DFT results

Crystal & Case & Theory & Remark & a$_{iso}$(¹¹⁵In) [MHz] & Principal value of A(¹¹⁵In) with the smallest magnitude [MHz] & ¹¹⁵In hyperfine interaction along the principal axis of second-strongest coupling [MHz] & Principal ¹¹⁵In hyperfine coupling constant of greatest magnitude [MHz] \\
\hline
a-InGaZnO$_{4}$ cooled at a rate of 270 × 10¹² K/s & In atom (neighbours O at 2.12, 2.21, 2.22, 2.23, 2.24 and 2.28 Å; nearest metal Ga at 2.92 Å; 3.62 Å from the defect) at interstitial H (charge 0; as H on metal; nearest metals Zn at 1.7 Å, In at 2.1 Å, Ga at 2.7 Å, Zn at 2.8 Å and Ga at 3.0 Å) & r2SCAN & a learned potential made the glass; the structure isn't a minimum in HSE06; this method's Ga and In couplings were 30 to 70% too small in two measured radicals; the isotropic part lacks core polarization; this form is never the stable one in HSE06 & -33.7 & -33.0 & -33.8 & -34.3 \\